Calculated properties

## Zr2Nb6Mn9Be2 (P-6m2)
r2SCAN results
K0: 101 GPa

## MgGa2SiAs4 (I-42m)
r2SCAN+rVV10 results
K0: 71 GPa

## Rb2KZrSeIF4 (I4mm)
r2SCAN results
K0: 21 GPa

## Ru3Rh (Pm-3m)
r2SCAN results
K0: 324 GPa

## CuScCr4S8 (F-43m)
r2SCAN results
K0: 92 GPa

## Nb4V3Mn11 (P-3m1)
r2SCAN results
K0: 78 GPa

## BiHg3Se4Br (P63mc)
r2SCAN+rVV10 results
K0: 31 GPa

## Be6SiC4 (R3m)
r2SCAN results
K0: 190 GPa

## W2ReSi (P42/mmc)
r2SCAN results
K0: 309 GPa

## SrAcFeTaO6 (P21)
r2SCAN+U results
K0: 147 GPa

## strontium arsenate (Sr3(AsO4)2) (R-3m)
r2SCAN+rVV10 results
K0: 97 GPa

## NdY2ZrCr6Mn2Al6C6 (Cm)
r2SCAN results
K0: 123 GPa

## Cs4Cu3AuTe14Se2 (P1)
r2SCAN+rVV10 results
K0: 19 GPa

## Ruddlesden-Popper Ba2RuO4
r2SCAN results
K0: 120 GPa

## CaFeN (P42/mmc)
PBEsol results
K0: 102 GPa

## NaGd4H3Br8 (Pm)
r2SCAN results
K0: 21 GPa